Computed values

We ran DFT-r2SCAN on IrCu2Al4 (Cmmm) and found that its DOS within ~0.2 eV of EF is 0.227 states/eV per atom, its G_VRH is 96.31 GPa, its Young's modulus (Voigt–Reuss–Hill average) is 237.9 GPa, its ν (Hill average) is 0.235, its speed of sound (longitudinal, polycrystalline) is 6.270 km/s and its vt (polycrystal) is 3.690 km/s.